Computed values

HfPd12Sn3 (space group No. 123) was studied in r2SCAN meta-GGA, where its elastic constant (C11) equals 242 GPa, its elastic constant (C12) equals 140 GPa, its elastic constant (C13) equals 136 GPa, its elastic constant (C33) equals 240 GPa, its elastic constant (C44) equals 81.8 GPa and its elastic constant (C66) equals 83.7 GPa.
Within r2SCAN meta-GGA, La2Ni2In3 (space group No. 12) is found to have an elastic constant (C11) of 95.2 GPa, an elastic constant (C12) of 60.1 GPa, an elastic constant (C13) of 59.7 GPa, an elastic constant (C22) of 106 GPa, an elastic constant (C23) of 67.3 GPa and an elastic constant (C33) of 97.3 GPa.